Computed values

Mg-Pd-Bi compound Mg<sub>2</sub>PdBi [P4/mmm, No. 123], neutral antisite Pd on the Mg sublattice, 32-atom host supercell, chemical potentials taken from the elemental phases by HSE (remark: doubtful: it includes the strain energy of another functional's geometry) => ΔE<sub>f</sub> -0.19 eV
AuCoO2 [P63/mmc], neutral H interstitial, 32-atom cell, from the pure elements by r²SCAN => ΔE<sub>f</sub> 1.15 eV
lanthanum platinum aluminum silicide LaPt<sub>2</sub>AlSi [P4/nmm, No. 129], neutral Pt vacancy defect (4-fold site), 40-atom host supercell, chemical potentials taken from the elemental phases by GGA-PBEsol => ΔE<sub>f</sub> 1.96 eV
Au-Zn-In compound Au<sub>2</sub>Zn<sub>2</sub>In [I4/mmm, No. 139], neutral antisite Au on the Zn sublattice, 25-atom host supercell, chemical potentials taken from the elemental phases by r2SCAN+SOC (remark: doubtful: it includes the strain energy of another functional's geometry) => ΔE<sub>f</sub> 0.23 eV
Ti-Nb-Mo-Al compound TiNbMoAl<sub>5</sub> [P4/mmm, No. 123], neutral Al vacancy defect (next to 6 Al, 2 Mo, 2 Nb and 2 Ti), 32-atom host supercell, chemical potentials taken from the elemental phases by PET-OMAD-S (machine-learned potential) => ΔE<sub>f</sub> 2.08 eV
LaAgIn5 [P4/mmm], neutral In interstitial, 28-atom cell, from the pure elements by MACE-MPA-0 (machine-learned potential) => ΔE<sub>f</sub> 0.54 eV
Ta-V-Cr-Al compound Ta<sub>3</sub>VCr<sub>7</sub>Al [P3m1, No. 156], neutral Cr vacancy defect (site 1 of 3), 36-atom host supercell, chemical potentials taken from the elemental phases by DFT-LDA (remark: doubtful: it includes the strain energy of another functional's geometry) => ΔE<sub>f</sub> 3.11 eV
seligmannite (CuPbAsS<sub>3</sub>), neutral interstitial H atom, 24-atom host supercell, chemical potentials taken from the elemental phases by SCAN+rVV10 (remark: doubtful: it includes the strain energy of another functional's geometry) => ΔE<sub>f</sub> 0.78 eV
Ti<sub>5</sub>GeSi<sub>2</sub> [Ama2, No. 40], neutral antisite Ti on the Ge sublattice, 32-atom host supercell, chemical potentials taken from the elemental phases by PET-OMat-S (machine-learned potential) => ΔE<sub>f</sub> 2.80 eV
rubidium platinum hydride Rb<sub>2</sub>PtH<sub>4</sub> [P4<sub>2</sub>/mnm, No. 136], neutral Rb vacancy defect, 56-atom host supercell, chemical potentials taken from the elemental phases by r²SCAN => ΔE<sub>f</sub> 4.15 eV
Y3RhGa3Si2 [P31m], neutral Ga-on-Y antisite, 27-atom cell, from the pure elements by r²SCAN => ΔE<sub>f</sub> 2.69 eV
ordered GeS<sub>0.5</sub>Se<sub>0.5</sub> [Cm, No. 8], neutral S vacancy defect (site 3 of 4), 48-atom host supercell, chemical potentials taken from the elemental phases by GGA-PBEsol => ΔE<sub>f</sub> 2.37 eV
platinum bismuth selenide PtBi<sub>2</sub>Se [R-3m, No. 166], neutral Se vacancy defect, 28-atom host supercell, chemical potentials taken from the elemental phases by AM05 (remark: doubtful: it includes the strain energy of another functional's geometry) => ΔE<sub>f</sub> 1.05 eV
kaliochalcite (KH<sub>3</sub>Cu<sub>2</sub>S<sub>2</sub>O<sub>10</sub>), neutral S self-interstitial, 36-atom host supercell, chemical potentials taken from the elemental phases by r2SCAN+D4 (remark: doubtful: it includes the strain energy of another functional's geometry) => ΔE<sub>f</sub> 2.94 eV
La4NP2Bi [Cmcm], neutral La vacancy (next to 2 N), 32-atom cell, from the pure elements by mBEEF (remark: doubtful: it includes the strain energy of another functional's geometry) => ΔE<sub>f</sub> 5.48 eV
Zr2Pd3Te10 [P-1], neutral Pd-on-Te antisite (site 1 of 5), 30-atom cell, from the pure elements by MS-B86bl (remark: doubtful: it includes the strain energy of another functional's geometry) => ΔE<sub>f</sub> 0.75 eV